ScCoGe (P4/nmm); DFT (r2SCAN); electric field gradient Vzz at Sc: -0.83 ×10²¹ V/m²; electric field gradient asymmetry η at the scandium nucleus: 0.00; size of the Sc NMR quadrupolar coupling CQ: 4.42 MHz; frequency of the uppermost Sc NQR line: 0.947 MHz; electric field gradient Vzz at Co: -3.04 ×10²¹ V/m²; electric field gradient asymmetry η at the cobalt nucleus: 0.00